DFT (PBE) predicts that LaMn5As3 in No. 63 has a formation energy of -0.4 eV/atom.

DFT (PBEsol) predicts that ordered Ru2Ge0.5Si0.5 in No. 187 has a formation energy of 0.0 eV/atom.

DFT (LDA) predicts that Pb2CdI6 in No. 156 has a formation energy of -1.0 eV/atom.

DFT (PBE) gives eta-Cu2In in No. 194 a formation energy of 0.1 eV/atom. As measured, Cu2In (P63/mmc) has a formation enthalpy of -24 kJ/mol (η).

vdW-DF-C09 predicts that InGaAsSb in No. 160 has a formation energy of -0.1 eV/atom.

PBE+D3(BJ) predicts that NiRhCl6 in No. 5 has a formation energy of -0.7 eV/atom.

DFT (PBEsol) gives ordered RuGe0.25Si0.75 in No. 146 (remark: doubtful: it includes the strain energy of another functional's geometry) a formation energy of -0.6 eV/atom.

DFT (LDA) predicts that HfSi2O6 in C222 has a formation energy of -3.2 eV/atom.

PET-MAD-S 1.6 (machine-learned potential) predicts that rock-salt GeSe in Fm-3m has a formation energy of -0.1 eV/atom. In experiments on GeSe (Pnma), the formation enthalpy is -50.3 kJ/mol (298.15 K).

MACE-MPA-0 (machine-learned potential) predicts that BaSrHfSnO6 in No. 131 has a formation energy of -2.9 eV/atom.

DFT (PBEsol) gives MoSnSi in No. 153 a formation energy of -0.1 eV/atom.

DFT (r2SCAN) predicts that Ga3InAs3Sb in No. 8 has a formation energy of -0.4 eV/atom.